Simulation summary

We ran r2SCAN+SOC on n-type conduction in Ag5 Bi1 F8 (space group I$\bar{4}$m2) and found that its Seebeck coefficient at 900 K (doping 1e+18 per cm³) is -707 μV/K, its Seebeck coefficient at 900 K (doping 1e+19 per cm³) is -508 μV/K, its Seebeck coefficient at 900 K (doping 1e+20 per cm³) is -311 μV/K and its Seebeck coefficient at 900 K (doping 1e+21 per cm³) is -126 μV/K.
When holes in Ag2S2O7 (space group P-1) is calculated with HSE06+SOC (remark: The holes are so heavy that they may hop rather than move in bands, which the calculation assumes), the Seebeck coefficient at 900 K (doping 1e+18 per cm³) is 834 μV/K, the Seebeck coefficient at 900 K (doping 1e+19 per cm³) is 635 μV/K, the Seebeck coefficient at 900 K (doping 1e+20 per cm³) is 437 μV/K and the Seebeck coefficient at 900 K (doping 1e+21 per cm³) is 239 μV/K.
When n-type conduction in Cu1 O3 Ta1 (space group R$\bar{3}$) is calculated with HSE06+SOC, the Seebeck coefficient at 900 K (doping 1e+18 per cm³) is -839 μV/K, the Seebeck coefficient at 900 K (doping 1e+19 per cm³) is -640 μV/K, the Seebeck coefficient at 900 K (doping 1e+20 per cm³) is -442 μV/K and the Seebeck coefficient at 900 K (doping 1e+21 per cm³) is -243 μV/K.
We ran r2SCAN+SOC on p-type conduction in Ag3 Cl1 Cr1 O4 (space group P4/nmm) (remark: The undoped crystal's own electrons and holes change the coefficient by 10 μV/K or more up to 10¹⁸ per cm³ at 900 K, and the second set's often at heavier doping and lower temperature too. Those values hang on the gap, and on giving electrons and holes the same relaxation time. r2SCAN usually makes a gap too narrow. HSE06 gives these bands a gap of 2.25 eV) and found that its Seebeck coefficient at 900 K (doping 1e+18 per cm³) is 739 μV/K, its Seebeck coefficient at 900 K (doping 1e+19 per cm³) is 576 μV/K, its Seebeck coefficient at 900 K (doping 1e+20 per cm³) is 378 μV/K and its Seebeck coefficient at 900 K (doping 1e+21 per cm³) is 180 μV/K.
When n-type conduction in B2 O6 Sc1 Y1 (space group R$\bar{3}$) is calculated with HSE06+SOC, the Seebeck coefficient at 900 K (doping 1e+18 per cm³) is -777 μV/K, the Seebeck coefficient at 900 K (doping 1e+19 per cm³) is -578 μV/K, the Seebeck coefficient at 900 K (doping 1e+20 per cm³) is -381 μV/K and the Seebeck coefficient at 900 K (doping 1e+21 per cm³) is -188 μV/K.
When n-type conduction in 4H-zinc(II) selenide is calculated with HSE06+SOC, the Seebeck coefficient at 900 K (doping 1e+18 per cm³) is -385 μV/K, the Seebeck coefficient at 900 K (doping 1e+19 per cm³) is -197 μV/K and the Seebeck coefficient at 900 K (doping 1e+20 per cm³) is -67 μV/K.
We ran r2SCAN+SOC on p-type conduction in Pb$_{4}$Zr$_{3}$TiO$_{12}$ (PZT 75/25) (space group Pm) and found that its Seebeck coefficient at 900 K (doping 1e+18 per cm³) is 702 μV/K, its Seebeck coefficient at 900 K (doping 1e+19 per cm³) is 504 μV/K, its Seebeck coefficient at 900 K (doping 1e+20 per cm³) is 310 μV/K and its Seebeck coefficient at 900 K (doping 1e+21 per cm³) is 140 μV/K.
We ran HSE06+SOC on p-type conduction in Ba2 Ca1 O6 Se1 (space group Fm$\bar{3}$m) and found that its Seebeck coefficient at 900 K (doping 1e+18 per cm³) is 861 μV/K, its Seebeck coefficient at 900 K (doping 1e+19 per cm³) is 663 μV/K, its Seebeck coefficient at 900 K (doping 1e+20 per cm³) is 464 μV/K and its Seebeck coefficient at 900 K (doping 1e+21 per cm³) is 266 μV/K.
We ran r2SCAN+SOC on n-type conduction in Ba2 Br1 Cu1 O2 (space group R$\bar{3}$m) and found that its Seebeck coefficient at 900 K (doping 1e+18 per cm³) is -739 μV/K, its Seebeck coefficient at 900 K (doping 1e+19 per cm³) is -541 μV/K, its Seebeck coefficient at 900 K (doping 1e+20 per cm³) is -343 μV/K and its Seebeck coefficient at 900 K (doping 1e+21 per cm³) is -152 μV/K.
When electrons in SrB6 (space group Pm-3m) is calculated with r2SCAN+SOC (remark: The undoped crystal's own electrons and holes change the coefficient by 10 μV/K or more up to 10¹⁹ per cm³ at 300 K, up to 10²⁰ at 600 K and up to 10²⁰ at 900 K, and the second set's often at heavier doping and lower temperature too. Those values, of which some even have their sign reversed, hang on the gap, and on giving electrons and holes the same relaxation time. r2SCAN usually makes a gap too narrow. HSE06 gives these bands a gap of 0.41 eV), the Seebeck coefficient at 900 K (doping 1e+18 per cm³) is 4 μV/K, the Seebeck coefficient at 900 K (doping 1e+19 per cm³) is -7 μV/K and the Seebeck coefficient at 900 K (doping 1e+20 per cm³) is -91 μV/K.
We ran r2SCAN+SOC on holes in β-MoO3 (space group P21/c) and found that its Seebeck coefficient at 900 K (doping 1e+18 per cm³) is 848 μV/K, its Seebeck coefficient at 900 K (doping 1e+19 per cm³) is 650 μV/K, its Seebeck coefficient at 900 K (doping 1e+20 per cm³) is 451 μV/K and its Seebeck coefficient at 900 K (doping 1e+21 per cm³) is 252 μV/K.
We ran hybrid DFT (HSE06) on holes in TlNdS2 (space group R-3m) and found that its Seebeck coefficient at 900 K (doping 1e+18 per cm³) is 506 μV/K, its Seebeck coefficient at 900 K (doping 1e+19 per cm³) is 311 μV/K and its Seebeck coefficient at 900 K (doping 1e+20 per cm³) is 140 μV/K.